Simulation summary

Task: estimate the PW91 result for the (001) surface of rutile TiO2 in P42/mnm (5.9 Å film).
Answer: surface energy per unit area 0.97 J/m^2
Experimentally, TiO2 (rutile, P42/mnm) has a mean surface energy of 2.2 J/m² (calorimetry).

Q: What does GGA-PBEsol give for F at the O position (F_O) (next to 3 Cu and 1 Zn) in trigonal CuZnO2 in P3m1, trigonal (1 in 18)?
A: The a is 3.200 angstrom, the c-axis lattice parameter is 5.265 angstrom, the average of the 4 shortest interatomic distances from the doping site is 2.212 angstrom and the per-atom volume change ΔV/V0 is 1.311 %.